Ba2Mg2P3 (C2/m)
functional: r2SCAN+rVV10
vibrational free energy (50 K): 35 meV/atom
vibrational free energy (100 K): 31 meV/atom
vibrational free energy (200 K): 13 meV/atom
vibrational free energy (298 K): -15 meV/atom
vibrational free energy (600 K): -143 meV/atom
vibrational free energy (1000 K): -373 meV/atom

Sr2Sn (Pnma), holes
functional: r2SCAN+SOC
remark: The undoped crystal's own electrons and holes change the coefficient by 10 μV/K or more up to 10¹⁸ per cm³ at 600 K and up to 10¹⁹ at 900 K, and the second set's often at heavier doping and lower temperature too. Those values, of which some even have their sign reversed, hang on the gap, and on giving electrons and holes the same relaxation time. r2SCAN usually makes a gap too narrow. HSE06 gives these bands a gap of 0.57 eV
highest power factor over relaxation time (300 K): 4.9 ×10¹⁰ W/(m K² s)
highest power factor over relaxation time (600 K): 9.8 ×10¹⁰ W/(m K² s)
highest power factor over relaxation time (900 K): 14 ×10¹⁰ W/(m K² s)

Bi2 Sr1 Zn1 (I4/mmm)
functional: r2SCAN+SOC
remark: The undoped crystal's own electrons and holes change the coefficient by 10 μV/K or more up to 10²⁰ per cm³ at 300 K, up to 10²¹ at 600 K and up to 10²¹ at 900 K, and the second set's often at heavier doping and lower temperature too. Those values, of which some even have their sign reversed, hang on the overlap, and on giving electrons and holes the same relaxation time. r2SCAN can close a real gap. HSE06 gives these bands no gap
undoped Seebeck coefficient (300 K): -33 μV/K
undoped Seebeck coefficient (600 K): -46 μV/K
undoped Seebeck coefficient (900 K): -51 μV/K

AgCuAl2Te4 (I-42m), at 300 K
functional: r2SCAN+rVV10
lattice thermal conductivity: 3.9 W/(m K)
isotopically pure lattice thermal conductivity: 3.9 W/(m K)
lattice thermal conductivity in 100 nm grains: 2.2 W/(m K)
lattice thermal diffusivity: 2.8 mm²/s
isochoric heat capacity: 1.37 MJ/(m³ K)
heat capacity weighted anharmonic linewidth percent of frequency: 1.8